r2SCAN run on La₂Y₃LuO₉ (lanthanum yttrium lutetium oxide) (P3m1, No. 156) finished: cell length a = 3.739 Å, c lattice constant = 17.79 Å
PBEsol run on Bi₃As₂Se₂ (P1̄, No. 2) finished: cell length a = 4.170 Å, b-axis length = 6.886 Å, c lattice constant = 7.605 Å, density ρ = 7.868 g/cm3, avg. NN distance rNN = 2.745 Å, average distance from As to its 5 nearest neighbors = 2.948 Å
r2SCAN run on CsCdVCl6 (P312) finished: cell length a = 6.573 Å, c lattice constant = 7.787 Å
r2SCAN run on TaVO₅ (tantalum vanadium oxide) (Pnma, No. 62), Br-for-O substitution (site 1 of 4), substituted fraction x = 1/20 finished: cell length a = 11.91 Å, b-axis length = 5.654 Å, c lattice constant = 7.085 Å, average distance from the dopant site to its 2 nearest neighbors = 2.659 Å, change in average atomic volume = 3.390 %